Calculated properties

Calculations on a (100) slab of Cr1 K1 Na2 O4 [I-42m] (11.5 Å thick) with HISS yield a maximum site-projected spin moment of 0.855 μB.
Calculations on Mn1 O4 Ti1 [P21/c] with DFT (r2SCAN) yield a maximum site-projected spin moment of 2.555 μB.